First-principles data

| Formula | System | Method | Remark | Result |
|---|---|---|---|---|
| cyclo[CH2CH2CH2CHCH](a) → cyclo[CH2CH2CHCHCH](a) + H(a) step on an Al3Ta(110) slab with Al termination | - | RPBE//rev-vdW-DF2 | - | transition-state energy relative to the gas-phase reactant 1.51 eV |
| reaction N2H4* → 2 NH2* on Ru(0001) precovered with 0.6 cymene per nm² | 1.59 nm² cell, cymene: p-cymene | r2SCAN+rVV10//rev-vdW-DF2 | the same calculation in rev-vdW-DF2 missed its lab check on clean surfaces' barriers; any barrier to entering the layer is left out | transition-state energy relative to the gas-phase reactant -1.23 eV |
| breaking of the H–I bond of surface-bound HI, giving H* and I*, on Rh(111) predosed to 6.0 I per nm² | 1.01 nm² cell | RPBE//rev-vdW-DF2 | any barrier to entering the layer is left out; the saddle is mainly another motion than the bond's breaking | transition-state energy relative to the gas-phase reactant 0.59 eV |
| reaction C6H6* → cyclo[CCHCHCHCHCH]* + H* on Al-terminated γ-TiAl(110) | - | RPBE//rev-vdW-DF2 | - | transition-state energy relative to the gas-phase reactant 1.59 eV |
| reaction MoH2Cp2* → MoH2(Cp)* + (Cp)* on Mo(110) precovered with 11.4 H per nm² | 1.75 nm² cell | RPBE//rev-vdW-DF2 | the top lies below the separated reactants or products | transition-state energy relative to the gas-phase reactant -1.05 eV |
| splitting of chemisorbed SiH4 into adsorbed SiH3 and a hydrogen adatom on Si-terminated MoSi2(112) with the tetragonal structure | - | RPBE//rev-vdW-DF2 | - | transition-state energy relative to the gas-phase reactant 0.70 eV |
| reaction Mo((CH3)3CN)2(N(CH3)2)2* → Mo(CH3C(CH2)(CH3)N)((CH3)3CN)(N(CH3)2)2* + H* on Si-terminated Mo3Si(110) | - | RPBE//rev-vdW-DF2 | - | transition-state energy relative to the gas-phase reactant 1.88 eV |
| the reaction Ni(Me-amd)2* → Ni(Me-amd)* + Me-amd* on Ni-terminated δ-Ni2Si(100) (axes b < a < c) precovered with 6.4 CH3 per nm² | 1.57 nm² cell, Me-amd: N,N'-dimethylacetamidinate | RPBE//rev-vdW-DF2 | the barrier may be too high, as the path starts above the reactants' lowest state; the saddle has no imaginary mode on a rigid slab; the surface itself rearranges; the layer rearranges into a higher form than its reference, and a lower one may exist; DFT didn't follow the whole path; the saddle is mainly another motion than the bond's breaking | transition-state energy relative to the gas-phase reactant 2.36 eV |
| the reaction Cu(acac)2* → Cu(acac)* + acac* on Al-terminated θ-CuAl2(001) precovered with 21.9 Cu per nm² | 1.83 nm² cell, acac: acetylacetonate | r2SCAN+rVV10//rev-vdW-DF2 | the same calculation in rev-vdW-DF2 missed its lab check on clean surfaces' barriers; the barrier may be far too high, as the path may not begin at the reactant's lowest pose; the surface itself rearranges; counts from the reactant's rearranged layer; the layer is metastable | transition-state energy relative to the gas-phase reactant -3.65 eV |
| reaction Ir(MeCp)(chd)* → Ir(cyclo[C(CH2)CHCHCHCH])(chd)* + H* on Ir(111) precovered with 5.0 O per nm² | 1.61 nm² cell, chd: 1,3-cyclohexadiene | rev-vdW-DF2 | this method missed its lab check on clean surfaces' barriers; any barrier to entering the layer is left out | transition-state energy relative to the gas-phase reactant -0.59 eV |
| the reaction Sc(Me-amd)3* → Sc(CH3NC(CH3)NCH2)(Me-amd)2* + H* on Al/Sc-terminated Al3Sc(111) | Me-amd: N,N'-dimethylacetamidinate | RPBE//rev-vdW-DF2 | - | transition-state energy relative to the gas-phase reactant 1.45 eV |
| reaction Zr(N(CH3)2)4* → Zr(N(CH3)2)3* + N(CH3)2* on Si-terminated ZrSi2(021) (axes c < a < b) | - | RPBE//rev-vdW-DF2 | - | transition-state energy relative to the gas-phase reactant 0.47 eV |
| reaction TiCpCl3* → Ti(cyclo[CCHCHCHCH])Cl3* + H* on Si-terminated C54-TiSi2(111) precovered with 7.3 CH3 per nm² | 1.36 nm² cell | RPBE//rev-vdW-DF2 | the surface itself rearranges; counts from the reactant's rearranged layer; the top may be too high, as its layer is in a higher form than the reactant's; may include a further rebuilding of the surface | transition-state energy relative to the gas-phase reactant 3.95 eV; TS energy shift, covered minus clean surface, gas-referenced 2.23 eV |
| SiF3I* ⟶ SiF2I* + F* at the Si-terminated (011) facet of IrSi (lattice constants b < a < c) | - | RPBE//rev-vdW-DF2 | the path may rise further; only an estimate, as no saddle converged; further bonds break past the saddle | transition-state energy relative to the gas-phase reactant 0.93 eV |
| dissociation of adsorbed CH3CHCH2 into adsorbed CH2CHCH2 and H on the Al/Ni-terminated NiAl(110) surface | - | RPBE//rev-vdW-DF2 | - | transition-state energy relative to the gas-phase reactant 1.49 eV |
| the reaction SiH4* → SiH3* + H* on Si-terminated tetragonal WSi2(112) | - | RPBE//rev-vdW-DF2 | - | transition-state energy relative to the gas-phase reactant 0.70 eV |